Calculated properties

With GGA-PBEsol, we obtain for PbB2HfO6 (R-3) a ΔEf of -2.6 eV atom⁻¹.